Simulation summary

1. gamma-Ge3N4 (Fd-3m, cubic), neutral Ge vacancy (4-fold site), 28 atoms per supercell: DFT (PBE) mean outward relaxation of the nearest neighbours around the defect 0.293 Å, maximum host-atom displacement 0.303 Å
2. CdI2-type MgI2, sheet, 2 monolayers: revPBE computed electronic band gap 3.71 eV